DFT results

| Formula | Symmetry | System | Theory | Remark | Surface energy γ [J/m²] |
|---|---|---|---|---|---|
| NbW₂Mo₂ | C2/m, monoclinic | (100) surface plane, 6.5 Å film | GGA-PBE | - | 3.45 |
| TiRu₂Cu | P4/mmm, tetragonal | (110) surface plane, 4.3 Å film | GGA-PBE | doubtful: it includes the strain energy of another functional's geometry | 1.97 |
| GeSi₂N₄ | P2₁/m, monoclinic | (010) surface plane, 5.9 Å film | GGA-PBE | doubtful: it includes the strain energy of another functional's geometry | 2.31 |
| SrAgAs | P6₃/mmc, hexagonal | (112̄0) surface plane, 4.4 Å film | DFT-LDA | - | 0.98 |